Computed values

compound	symmetry	system	functional	remark	result
Ge	-	Ru interstitial defect (Ru_{i}), optimal growth conditions for doping, Ru at -0.82 eV on a chemical-potential scale where the pure element is 0	r²SCAN with HSE06 band edges	an unsure finite-size correction; a lower state may be missing; the defect may not keep this charge in a larger cell; not checked against measurements	formation energy E_f of the defect with charge +3 for a Fermi level at the top of the valence band 4.75 eV
monoclinic As2Se3	P21/c	interstitial Mg, in the growth that favours it most, with chemical potentials relative to the elements of -2.72 eV for Mg	r²SCAN+rVV10 with HSE06 band edges	not converged with the cell's size; a lower state may be missing; not checked against measurements	formation energy E_f of the defect with charge 0 for a Fermi level at the top of the valence band 2.15 eV
Al7BN8	Cm	Ta on B's site, an ordered alloy, in the growth that favours it most, with chemical potentials relative to the elements of -0.86 eV for Ta and -0.91 eV for B	r²SCAN with HSE06 band edges	the host itself is unstable; the chemical potentials are unsure; not converged with the cell's size; not checked against measurements	formation energy E_f of the defect with charge +2 for a Fermi level at the top of the valence band -5.67 eV; formation energy E_f of the defect with charge +1 for a Fermi level at the top of the valence band -2.55 eV; formation energy E_f of the defect with charge 0 for a Fermi level at the top of the valence band 1.18 eV; formation energy E_f of the defect with charge -1 for a Fermi level at the top of the valence band 6.01 eV; formation energy E_f of the defect with charge -2 for a Fermi level at the top of the valence band 11.15 eV; formation energy E_f of the defect with charge -3 for a Fermi level at the top of the valence band 16.55 eV
Aurivillius-phase SrBi2Ta2O9	Cmc21, #36	substitutional Sb impurity at the Sr site (SbSr), growth conditions chosen to minimise the dopant's formation energy, chemical potentials of -0.14 eV (Sb) and -5.01 eV (Sr) referenced to the elements	r²SCAN with HSE06 band edges	not checked against measurements	formation energy E_f of the defect with charge +3 for a Fermi level at the top of the valence band -4.72 eV; formation energy E_f of the defect with charge +2 for a Fermi level at the top of the valence band -2.85 eV; formation energy E_f of the defect with charge +1 for a Fermi level at the top of the valence band -1.95 eV; formation energy for EF in the middle of the band gap -0.06 eV